GGA-PBEsol gives Co2NiSi3P6 in C2 ((010) plane strained biaxially by +2.4%, remaining dimensions unchanged) (remark: without LO-TO splitting) a highest zone-center phonon of 490 cm⁻¹.
rVV10 predicts that Ti3TeO5 in P31m has a bulk modulus of 43 GPa.
GGA-PBEsol gives BaIrRhO6 in P312 (uniaxial strain ∥ [0001]: +1%) (remark: without LO-TO splitting) a highest zone-center phonon of 677 cm⁻¹.
GGA-PBEsol predicts that Mg4TeSe3 in Pm-3m has a volume of 21.7 Å³ per atom.
OFR2 gives TiRuGe in P-6m2 a density of states within about 0.2 eV of the Fermi level of 0.859 states/eV per atom and a mean Fermi velocity of 3.538 10⁵ m/s.
GGA-PBEsol gives BaGa3Al in I4mm a volume of 22.0 Å³ per atom.
GGA-PBEsol gives NiCo2Al3 in P4/mmm a lowest optical phonon at the zone centre (negative if imaginary) of 161.7 cm⁻¹.
HSE06+D3(BJ) gives BiSbP2S2 in P1 a theoretical band gap of 1.28 eV.
HSE predicts that Sn2PbSi in I-42d (uniaxial strain ∥ [110]: +1%) has a volume of 32.2 Å³ per atom.
HISS gives WCoCu in Imm2 (lattice fixed to that of WCoPt) a theoretical band gap of 0.00 eV.
rVV10 gives TiZrTaSe6 in P3m1 (+0.75% biaxial strain in the (0001) plane) a density of states within about 0.2 eV of the Fermi level of 0.435 states/eV per atom, an energy relative to the unstrained cell of 1.062 meV/atom and a mean in-plane stress, positive in tension of 0.886 GPa.
WC predicts that ordered Ba0.5Sr1.5SnS4 in C2 has a theoretical band gap of 2.40 eV.
r2SCAN+SOC gives YAlSi in P-62m a theoretical band gap of 0.00 eV.
HSE predicts that Rb6Te2SeS in P3 has a theoretical band gap of 2.48 eV.
r2SCAN+rVV10 gives SnB2ZrS3O3 in P1 a volume of 17.3 Å³ per atom.
r²SCAN predicts that Al3Y in Pm-3m (lattice fixed to that of Mg3Y) has a density of states within about 0.2 eV of the Fermi level of 0.526 states/eV per atom, a Drude plasma energy (mean over directions) of 5.924 eV and a resistivity times mean free path, ρλ (mean over directions) of 11.69 10⁻¹⁶ Ω m².